First-principles data

Mn3Cu in P4/nmm / r2SCAN / E_f -0.02 eV/atom
monoclinic Al3RuO6 in No. 5 / HSE06 / magnetic moment 0.00 μB per atom
monoclinic MnW16ReS36 in No. 6 / r²SCAN+rVV10 / volume 18.1 A^3/atom
HfSn2O6 in Pmmm / r2SCAN / bulk modulus K 213 GPa
TiAg2Au in P4/nmm, (001) surface / r2SCAN / vacuum work function 4.30 eV
tetragonal W2P in No. 129, (001) facet, slab: large / r2SCAN / E_ads of H2O (r2SCAN) -0.10 eV / E_ads of NH3 (r2SCAN) -0.09 eV / H2O adsorption energy minus NH3 adsorption energy with the r2SCAN meta-GGA functional -0.010 eV
rhombohedral Sc7C2O6 in No. 166 / r2SCAN / mass density 4.15 g/cm3 / decomposition energy (negative if stable) 89 meV per atom / atomisation energy per atom 6.82 eV/atom / DOS at EF 0.14 per eV per atom
hexagonal BaNi5Ga3 in No. 194 / r2SCAN / mass density 7.57 g/cm3 / decomposition energy (negative if stable) 45 meV per atom / atomisation energy per atom 4.07 eV/atom / DOS at EF 0.55 per eV per atom